dioptase (CuSiO$_{3}$·H$_{2}$O) by r2SCAN+rVV10 → cohesive energy per atom 4.85 eV atom⁻¹